DFT results

crystal, symmetry, theory, remark, formation energy [eV atom⁻¹]
ordered ZrIn₀.₅Al₀.₅, "I4̄m2, No. 119", HSE06, doubtful: it includes the strain energy of another functional's geometry, -0.4